TiO [P-62m] | rSCAN | calculated band gap 0.0 eV